a-Ga₂O₃, Ga atom (neighbours O at 1.82, 1.85, 1.88 and 1.97 Å; nearest metal Ga at 2.82 Å; 2.32 Å from the defect) at an O vacancy (charge +2; the missing O was bonded to 4 Ga; nearest metals Ga at 2.1 Å, Ga at 2.1 Å, Ga at 2.3 Å, Ga at 2.4 Å and Ga at 3.1 Å) by r2SCAN ΔSCF (remark: not checked against measurements; a learned potential made the glass; without the cell's charged background, about 0.2 eV higher per unit of positive charge) -> XPS chemical shift ΔE_b of the Ga 2p level relative to its mean in the defect-free film 0.75 eV
cubic platinum dialuminide in Fm-3m, vacancy-assisted Ca migration, on Al's site, paired with a vacancy of Al by PBEsol on r2SCAN geometries (remark: the same calculation in r2SCAN missed its lab check) -> activation energy of diffusion at a fixed vacancy concentration 0.34 eV
Si(NHSiH₃)₂(NH₂)-NH₂ + H₃PO₄ reaction in water (Si–N bond breaking, silicon nitride cluster model), 3 further explicit waters, etchant at 1 mol/L, an alternative to the lowest path found, associative path by r2SCAN-D4/SMD//B3LYP-D4 (remark: this method missed its lab check; ωB97M-V's Si-N barriers are far below those from measured etch rates) -> free energy of activation ΔG_act (25 °C, max. rise from reactants or any prior minimum) 21.7 kJ/mol
bare Rh(111) substrate, ordered monolayer of the alkyne C20H38 (R-C≡CH → RCC* + ½ H2, R = octadecyl), 5.36 molecules per nm², 1 per cell by rev-vdW-DF2 (remark: not checked against measurements) -> reaction energy per molecule relative to the uncoated surface and gas-phase molecules (negative = favorable) -3.39 eV, monolayer formation energy per unit area from the uncoated surface and the gas (negative if favourable) -18.2 eV/nm², work function of the surface without the monolayer 5.46 eV
wurtzite AlN in P63mc, B on Al's site next to S on N's site, charge 0, spin 1/2, about Cs symmetry, nucleus: Al with 4 N at 1.86 to 1.90 Å, 4.81 Å from the atom with the most spin, mean of 2 alike by r2SCAN on HSE06 geometries (remark: this charge is never the stable one) -> ²⁷Al quadrupolar coupling constant 2.23 MHz, Voronoi spin population of the atom 0.006 electrons
Cl diffusion along the Σ3(112)[1-10] symmetric tilt GB in fcc Cu by RPBE (remark: the same calculation in r2SCAN missed its lab check) -> Q along [11-1] (formation + migration) 1.15 eV
bulk CdTe (F-43m) in which 6.25% of the tellurium sites are occupied by chlorine (impurity density 9.0×10²⁰ cm⁻³), periodic array of neutral dopants, at the undoped r2SCAN+rVV10 lattice, no spin-orbit coupling by TASK on r2SCAN geometries (remark: not checked against measurements) -> electron–dopant scattering potential (rms matrix element × cell volume) for states 0.96 Å⁻¹ apart and 1.06 eV from the band edge 88 eV Å³
otherwise unpassivated InP(110) surface, reaction In(CH3)2* → InCH3* + CH3* (decomposition of an adsorbed fragment; the group's CH3 moves to a surface In atom that is bonded to its site, and its In atom bonds to a surface In atom that is bonded to its site) at two bonded surface atoms (In-CH3 and P-In(CH3)2), 1.47 nm² cell by ωB97M-V//r2SCAN+rVV10 (remark: r2SCAN+rVV10 missed its lab check on barriers; the surface rearranged as it relaxed) -> forward barrier, highest climb from a minimum to a saddle point 0.73 eV, E_a,rev 0.52 eV
polar orthorhombic Hf₀.₅Zr₀.₅O₂ (No. 29) with 3.12% of the anions replaced by N and 1.56% of the O sites vacant to balance charge, (111) film at 0% biaxial strain, one quasi-random Hf16Zr16O61N2 cell, lowest unconstrained path found for polarization reversal in 32 formula units by r2SCAN+rVV10 (remark: not checked against measurements) -> energy barrier to polarisation reversal, ΔE_b 45.2 meV per formula unit
interstitial La atom in a-SiOₓ (x = 1.75), charge +3, Fermi level at mid-gap, mean over cells' lowest sites by r2SCAN+rVV10 on r2SCAN geometries (remark: not checked against measurements; the glass is a bond-switching model) -> dissolution energy relative to bulk La 1.72 eV, E_sol vs. isolated La atom -2.50 eV
Bi at the Σ3 (110) twist grain boundary in bcc Mo, one solute atom per 0.84 nm² by GGA-PBEsol (remark: only its sign in r2SCAN was checked against measurements) -> Rice-Wang embrittlement energy per solute atom, signed negative for embrittlers and positive for cohesion enhancers, solute at its lowest-energy site on either fracture surface -3.64 eV
TiC in Fm-3m, Os on C's site by r²SCAN (remark: not checked against measurements) -> solution energy of Os relative to bulk Os and diamond 7.12 eV
amorphous oxide with a metal composition of In:Ga:Zn = 3:1:1, In atom (bonded to 5 O; 3.78 Å from the defect) at an O vacancy (charge +2; the missing O was bonded to 2 In and 1 Ga; nearest metals Ga at 2.1 Å, In at 2.2 Å, In at 2.3 Å, In at 3.1 Å and Zn at 3.4 Å) by LAK on r2SCAN geometries (remark: such values missed their lab check, which had only other elements; a learned potential made the glass) -> ¹¹⁵In quadrupole coupling C_Q (eQV_zz/h) -295 MHz
H_i near the Al₂SiO₅/GaN(0001) interface, 2.8 Å into the amorphous Al2SiO5 from interface 2, the N face, (000-1), of GaN against Al2SiO5, bonded to 1 O at charge +1, bonded to 1 Al at charge -1, Fermi level at the VBM of GaN, against H2 molecules by r²SCAN (remark: one site in one model; not checked against measurements) -> ΔH_f (q = 0) 2.26 eV
monoclinic (P21/c) HfO2 with Na on 6.25% of the cation sites and compensating vacancies on 4.69% of the O sites, stress-free, one quasi-random Hf30Na2O61 cell by HSE06 on r2SCAN+rVV10 geometries (remark: not checked against measurements) -> relative energy (polar Pca2_1 phase = 0) -57.5 meV per formula unit
transition state of the gas-phase reaction CoCp(CO)2 + Si(OCH3)(OSiH3)3 → Co(CH3O)(CO)2 + Si(OSiH3)3(cyclo[CHCHCHCHCH]), singlet path, step 1 of 2; second reactant: a molecular model of a methoxy group; surface modeled: silica by ωB97X-D3(BJ) -> r(Si–C) for the bond made in the reaction 2.10 Å, MBO(Si–C) for the bond formed during the reaction 0.69
β-silicon nitride, Hf atom occupying a Si lattice site complexed with a Hf atom occupying a Si lattice site (Hf_Si–Hf_Si), charge 0, atom: Hf with 5 N at 1.98 to 2.87 Å, part of the defect by HSE06 ΔSCF on r2SCAN geometries (remark: such values missed their lab check, which had only other elements; the frozen core may make Hf's shifts 10 to 20% too large) -> Hf 4f core-level shift with respect to Hf_Si in the 0 charge state -0.04 eV
ZrSiO4 in I41/amd, S on O's site, with the pure elements as reservoirs by r2SCAN with HSE06 band edges (remark: not checked against measurements) -> formation energy for E_F in the middle of the band gap 5.55 eV, most stable charge state with the Fermi level at midgap 0.00 e
calcium ad-atom on a single freestanding sheet of 2H-phase WS₂ by HSE -> stable charge state at midgap Fermi level 1 e, most positive thermodynamically stable charge 2 e, lowest thermodynamically stable charge state 0.00 e
cubic Y2O3 in Ia-3, interstitial O next to interstitial O, charge +1, spin 1/2, about C1 symmetry, nucleus: O with 1 O at 1.32 Å and 2 Y at 2.30 to 2.32 Å, part of the defect and with the most spin by r2SCAN on HSE06 geometries (remark: in a test radical the isotropic part was over 25% off the all-electron value) -> Fermi contact hyperfine coupling a_iso of ¹⁷O -70.5 MHz, anisotropic ¹⁷O hyperfine coupling constant b (A∥ = a + 2b) -88.6 MHz
atomic Cl on the W(110) surface, 1.8 Cl atoms/nm², most stable site by rev-vdW-DF2 (remark: this method missed its lab check on pure metals) -> E_ads(Cl) with μ_Cl = E(HCl, g) − ½ E(H₂, g), negative if exothermic -1.98 eV
dissociation of adsorbed CH₃OH into adsorbed CH₂OH and H on Ir(211) at an EtCp precoverage of 1.6 nm⁻², 1.82 nm² cell by optB88-vdW//rev-vdW-DF2 (remark: the same calculation in rev-vdW-DF2 missed its lab check on clean surfaces' barriers; the barrier may be too high, as the path starts above the reactants' lowest state; the clean surface's cell may differ in width) -> E_TS(covered) − E_TS(clean), both relative to the gas phase 0.13 eV
antipolar o-Hf₀.₅Zr₀.₅O₂ (211) film (Pbca, freestanding, 5 cation layers thick), indexed on a 10.0 × 5.2 × 5.1 Å cell, Hf and Zr in alternate planes, at +3% biaxial strain, bare by r2SCAN+rVV10 (remark: not checked against measurements; it may have no barrier to the lower form; only metastable) -> cation sublattice layer spacing L1–L2 (L1 at the face with the higher vacuum level E_vac) 2.863 Å, cation sublattice layer spacing L2–L3 (L1 at the face with the higher vacuum level E_vac) 2.823 Å, cation sublattice layer spacing L3–L4 (L1 at the face with the higher vacuum level E_vac) 2.823 Å, cation sublattice layer spacing L4–L5 (L1 at the face with the higher vacuum level E_vac) 2.867 Å
one scandium atom replacing silicon 2.1 Å into CsCl-type RuSi from the (110) facet terminated by ruthenium and silicon by rev-vdW-DF2 (remark: this method missed its lab check on pure metals) -> ΔE_sub (Sc from Sc(s), Si to Si(s)) -0.73 eV, energy change on moving the impurity to this site from an equivalent site 4.2 Å below the surface 0.13 eV
3C-silicon carbide, Pb atom occupying a C lattice site (Pb_C), charge +3, 3 unpaired electrons, no free-carrier scattering, 1e20 defects/cm³ by PBEsol (partly with r2SCAN force constants) + T-matrix and Boltzmann transport (remark: the same calculation in r2SCAN missed its lab check on dopants that give free carriers; the defect's scattering is probably a little low; leaves out scattering by the defect's spin or reorientation; from a small supercell, whose images affect the defect strongly) -> κ_lat at 300 K with the defect modeled as a pure force-constant perturbation 227 W/(m K)
Si dangling bond back-bonded to three O atoms near the interface of SiO₂ on Si₀.₇₅Ge₀.₂₅(001) strained to Si, 3.6 Å into the amorphous SiO2 from interface 2, total charge 0, reaction: Si• + H2S → Si-SH + H by RPBE (remark: one path at one site in one model; no saddle lies above both ends; not checked against measurements) -> ΔE_TS vs. DB⁰ + H₂S(g) 0.64 eV
amorphous oxide with a metal composition of In:Ga:Zn = 3:1:2, O atom (bonded to 4 In; 2.58 Å from the defect) at interstitial H (charge +1; as a hydroxyl; nearest metals In at 2.5 Å, Ga at 2.5 Å, In at 2.6 Å, In at 2.7 Å and Zn at 2.8 Å) by r²SCAN (remark: not checked against measurements; a learned potential made the glass; without the cell's charged background, about 0.2 eV higher per unit of positive charge; with the core hole its sign may differ) -> initial-state contribution to the O 1s binding energy shift from the average over O atoms in the defect-free film -0.09 eV, initial-state contribution to the O 1s binding energy shift, referenced to the same atom with no defect present -0.06 eV
(100) germanium with a 2×1 dimer reconstruction and every dimer atom singly H-terminated, etch step (*Ge)2(*GeH)Ge• + CH2F2(g) → (*Ge)2(*GeH)GeF + CH2F(g) (the dangling bond taking F from CH2F2), 1.28 nm² cell by r2SCAN+rVV10 (remark: its k-points omit Γ, so the gap may be too wide) -> E_HOMO − E_vac of the slab before reaction -4.93 eV, pre-reaction lowest unoccupied energy level of the slab with respect to vacuum -4.18 eV, highest occupied eigenvalue of the reacted slab, referenced to the vacuum level, with no gas-phase products present -5.22 eV
a-GaF₃, reaction Ga* + 3 F* + 3 H(Me2amd)(g) → Ga vacancy + Ga(Me2amd)3(g) + 3 HF(g) (Me2amd = N,N'-dimethylacetamidinate) at a top Ga atom (originally bonded to 5 F), 1.39 nm² cell by rev-vdW-DF2//r2SCAN+rVV10 (remark: r2SCAN+rVV10 missed its lab check on which materials etch; one site of one small amorphous model) -> overall energy of reaction per atom etched 2.56 eV
orthorhombic Au₃Hf in Pmmn, with the a axis shorter than b by TASK (remark: not checked against measurements) -> ρ₀λ product along a (constant mean free path approximation) 15.5 ×10⁻¹⁶ Ω m², (ρ₀λ)_b, constant mean free path 9.49 ×10⁻¹⁶ Ω m², (ρ₀λ)_c, constant mean free path 21.8 ×10⁻¹⁶ Ω m², direction-averaged ρ₀λ product (constant mean free path approximation) 13.9 ×10⁻¹⁶ Ω m²
amorphous In-Ga oxide (In:Ga = 1:5), O atom (bonded to 2 In and 1 Ga; 2.58 Å from the defect) at an O vacancy (charge 0; the missing O was bonded to 3 Ga; nearest metals Ga at 1.5 Å, Ga at 1.8 Å, Ga at 2.4 Å, Ga at 2.9 Å and In at 3.6 Å) by r²SCAN (remark: not checked against measurements; a learned potential made the glass; with the core hole its sign may differ) -> initial-state contribution to the O 1s binding energy shift from the average over O atoms in the defect-free film -0.13 eV, initial-state contribution to the O 1s binding energy shift, referenced to the same atom with no defect present 0.40 eV
the gas-phase dissociative ionization e⁻ + Ta(NMe2)5 → Ta(NMe2)4 + NMe2⁺ (rearranged) + 2 e⁻ by r2SCAN-D4//ωB97X-D3(BJ) (remark: not checked against measurements) -> thermochemical onset at 0 K 8.79 eV